| compound | symmetry | case | functional | remark | result |
|---|---|---|---|---|---|
| TaVPd2 | P4mm | - | r²SCAN | - | electron spin polarization in an energy window around EF 30.58 %; largest single-site spin moment (m_max) 0.723 μ_B |
| L21 MnPd2In | - | (110)-oriented surface, 8.9 Å slab | AM05 | doubtful | electron spin polarization in an energy window around EF -21.18 % |
| Sr2TiRuO6 | Fm-3m, No. 225 | substitutional Ba impurity at the Sr site, 1/8 substitution | GGA-PBEsol | - | electron spin polarization in an energy window around EF -47.39 %; total spin moment per cell 7.987 μ_B; largest single-site spin moment (m_max) 1.139 μ_B |
| FePtPdNi5 | Amm2 | - | optPBE-vdW | doubtful: the average over energy may be far from the value at the Fermi level itself, and can even change the other way | electron spin polarization in an energy window around EF -46.73 % |